First-principles data

Within HSE06, N on O's site near the interface of amorphous Al2O3 on amorphous InGa3Zn2O8 (2.5 Å into the amorphous InGa3Zn2O8 from interface 1, at a site bonded to 2 Ga + 2 Zn) (remark: one site in one model; a metastable level; the glass itself may hold the carrier; includes a wider rearrangement of the stack; not converged with the cell's size; an unsure charge correction; this method missed its lab check; includes rebonding) is found to have a vertical transition level relative to the a-InGa$_{3}$Zn$_{2}$O$_{8}$ valence band maximum, q = +3 → +4 of 0.27 eV, an ionic relaxation energy in charge state +4 after a vertical transition from charge state +3 of 2.12 eV and an offset ΔQ of the potential energy minima in the configuration coordinate diagram, +4/+3 of 28.3 amu^½ Å.